First-principles data

Q: What does HSEsol give for Zn2Ge2AsP3 [C2, monoclinic] (remark: doubtful: it includes the strain energy of another functional's geometry)?
A: The energy of mixing from ZnGeP2 and ZnGeAs2 in the I-42d structure is 3.409 meV/atom.

Task: estimate the HSEsol result for ZnGeAsP [I212121] (remark: doubtful: it includes the strain energy of another functional's geometry).
Answer: energy of mixing from ZnGeP2 and ZnGeAs2 in the I-42d structure 6.696 meV/atom